Simulation summary

We ran r2SCAN-D4//ωB97X-D3(BJ) on the reactant complex of the gas-phase reaction Mo(MeCp)(CO)2(NO) + Si(NH2)4 → Mo(NHSi(NH2)3)(CO)2(NO) + MeCpH (singlet; second reactant: a molecular model of an amino group; surface modeled: silicon nitride; MeCpH: 1-methylcyclopentadiene) (remark: not checked against measurements) and found that its ΔH(298 K) relative to separated reactants is -22.1 kJ/mol.
When the product complex of the gas-phase protolysis Rh(EtCp)(chd) + HCl → Rh(chd)Cl + EtCpH (singlet; EtCpH: 1-ethylcyclopentadiene, chd: 1,3-cyclohexadiene) is calculated with r2SCAN-D4//ωB97X-D3(BJ) (remark: not checked against measurements), the ΔH(298 K) relative to separated reactants is -32.0 kJ/mol.
We ran PBE0-D3(BJ)//ωB97X-D3(BJ) on the reactant complex (RC) for the insertion reaction PtCl2(CO)2 + SiHCl → Pt(SiHCl2)Cl(CO)2 in the gas phase (singlet spin state) (remark: not checked against measurements) and found that its ΔH(298 K) relative to separated reactants is -64.1 kJ/mol.
When the reactant complex of the gas-phase abstraction Ni(tmeda)Cl2 + O → Ni(CH3N(CH3)CH2CHN(CH3)CH3)Cl2 + OH (triplet; tmeda: tetramethylethylenediamine) is calculated with r2SCAN-D4//ωB97X-D3(BJ) (remark: not checked against measurements), the ΔH(298 K) relative to separated reactants is -161.7 kJ/mol.
When the reactant complex of the gas-phase oxidative addition Rh(acac) + HBr → RhH(acac)Br (triplet; acac: acetylacetonate) is calculated with PW6B95-D3(BJ)//ωB97X-D3(BJ) (remark: not checked against measurements; a ground state's spin is unsure), the ΔH(298 K) relative to separated reactants is -61.0 kJ/mol.
When the reactant complex of the gas-phase ligand exchange NiCl2 + Zn(C2H5)2 → Ni(C2H5)Cl + Zn(C2H5)Cl (triplet) is calculated with ωB97M-V//ωB97X-D3(BJ) (remark: not checked against measurements), the ΔH(298 K) relative to separated reactants is -30.2 kJ/mol.
When the reactant complex of the gas-phase protolysis Ti(NH2)CpCl2 + NH3 → Ti(NH2)2CpCl + HCl (singlet) is calculated with ωB97M-V//ωB97X-D3(BJ) (remark: not checked against measurements), the ΔH(298 K) relative to separated reactants is -22.4 kJ/mol.
When an intermediate of the gas-phase ligand exchange Ta((CH3)3CN)(N(CH3)2)3 + SiH2Cl2 → Ta((CH3)3CN)(N(CH3)2)2Cl + SiH2ClN(CH3)2 (singlet, with both the old and the new bonds) is calculated with ωB97M-V//ωB97X-D3(BJ) (remark: not checked against measurements), the ΔH(298 K) relative to separated reactants is -40.4 kJ/mol.
We ran ωB97M-V//ωB97X-D3(BJ) on the product complex of the gas-phase ligand exchange Nb((CH3)3CN)(N(CH3)2)3 + Al(CH3)2Cl → Nb((CH3)3CN)(N(CH3)2)2Cl + Al(N(CH3)2)(CH3)2 (singlet) (remark: not checked against measurements) and found that its ΔH(298 K) relative to separated reactants is -202.8 kJ/mol.
When the product-side complex in the gas-phase protolytic ligand exchange Al(CH<sub>3</sub>)<sub>2</sub>Cl + H<sub>2</sub>O<sub>2</sub> → Al(CH<sub>3</sub>)(OOH)Cl + CH<sub>4</sub> (singlet) is calculated with PW6B95-D3(BJ)//ωB97X-D3(BJ) (remark: not checked against measurements), the ΔH(298 K) relative to separated reactants is -159.9 kJ/mol.
We ran PW6B95-D3(BJ)//ωB97X-D3(BJ) on the pre-reaction complex of the gas-phase protolysis Ti(CH<sub>3</sub>)Cl<sub>3</sub> + N<sub>2</sub>H<sub>4</sub> → Ti(NH<sub>2</sub>NH)Cl<sub>3</sub> + CH<sub>4</sub> (singlet) (remark: not checked against measurements) and found that its ΔH(298 K) relative to separated reactants is -70.5 kJ/mol.
When the reactant complex of the gas-phase abstraction Pt(CH3)2(cod) + O → Pt(CH2)(CH3)(cod) + OH (triplet; cod: 1,5-cyclooctadiene) is calculated with PBE0-D3(BJ)//ωB97X-D3(BJ) (remark: not checked against measurements), the ΔH(298 K) relative to separated reactants is -75.8 kJ/mol.
When the pre-reactive complex for gas-phase ligand exchange between InCl<sub>3</sub> and SiH<sub>2</sub>I<sub>2</sub> to form InCl<sub>2</sub>I and SiH<sub>2</sub>ClI (singlet) is calculated with ωB97M-V//ωB97X-D3(BJ) (remark: not checked against measurements), the ΔH(298 K) relative to separated reactants is -45.3 kJ/mol.